Calculations on the reaction MoO2Cl2 → MoO2Cl* + Cl* at a full inhibitor layer of (dimethylamino)trimethylsilane (bound by SiMe3(NMe2) → SiC5H14N* + ½ H2; 2.0 per nm²) on clean W(110) surface (1.48 nm² supercell, gas pressure 10 Pa) with transition-state theory on r2SCAN+rVV10 (remark: not checked against measurements; with estimated vibrations) yield a log10 of the net rate per site in s⁻¹ at 250 °C, ignoring competing reactions of 4.2, a log10 of the net rate per site in s⁻¹ at 400 °C, ignoring competing reactions of 4.2 and a log10 of the net rate per site in s⁻¹ at 550 °C, ignoring competing reactions of 4.1. Calculations on the reaction Hf(NMe2)4 → HfC4H12N2* + C2H6N* + C2H6N* (Hf(NMe2)4 = tetrakis(dimethylamido)hafnium) at a full inhibitor layer of butanethiol (bound by BuSH → C4H9S* + H*; 0.7 per nm²) on amorphous SiO$_2$ dried to 1.4 free OH per nm², with strained Si atoms exposed (1.45 nm² supercell, gas pressure 10 Pa) with transition-state theory on ωB97M-V//r2SCAN+rVV10 (remark: not checked against measurements; an unconfirmed saddle; one patch of a glass that a learned potential made; the product can fall back, so it assumes a further step that takes 1 s; the slab has a lower form; with estimated vibrations) yield a log10 of the net rate per site in s⁻¹ at 150 °C, ignoring competing reactions of 0.1, a log10 of the net rate per site in s⁻¹ at 250 °C, ignoring competing reactions of -0.2 and a log10 of the net rate per site in s⁻¹ at 350 °C, ignoring competing reactions of -3.1. With transition-state theory on rev-vdW-DF2//r2SCAN+rVV10, we obtain for the reaction O-H* + Ru(tmm)(CO)3 → O-Ru(CO)3(tmm·H)* (Ru(tmm)(CO)3 = tricarbonyl(trimethylenemethane)ruthenium) at a full inhibitor layer of (dimethylamino)trimethylsilane (bound by SiMe3(NMe2) + H* → SiC3H9* + C2H7N; 2.7 per nm²) on amorphous Al$_2$O$_3$ with 7.2×10¹⁴ OH/cm² (1.11 nm² supercell, gas pressure 10 Pa) (remark: not checked against measurements; one patch of a glass that a learned potential made; the product can fall back, so it assumes a further step that takes 1 s; the slab has a lower form; with estimated vibrations) a log10 of the net rate per site in s⁻¹ at 150 °C, ignoring competing reactions of -33.9, a log10 of the net rate per site in s⁻¹ at 250 °C, ignoring competing reactions of -30.2 and a log10 of the net rate per site in s⁻¹ at 350 °C, ignoring competing reactions of -27.6. With transition-state theory on r2SCAN+rVV10, we obtain for the reaction SiMe2(nOct)(NMe2) → C12H28NSi* + H* (by C-H scission; SiMe2(nOct)(NMe2) = (dimethylamino)dimethyl(octyl)silane) on bare Mo(110) (1.54 nm² cell, gas at 10 Pa) (remark: this method missed its lab check on sticking probabilities; assumes that the H is carried off; crowded by its periodic images) a log10 of the net rate per site in s⁻¹ at 150 °C, ignoring competing reactions of 4.2, a log10 of the net rate per site in s⁻¹ at 250 °C, ignoring competing reactions of 4.2, a log10 of the net rate per site in s⁻¹ at 350 °C, ignoring competing reactions of 4.2 and a log10 of the net rate per site in s⁻¹ at 450 °C, ignoring competing reactions of 4.1.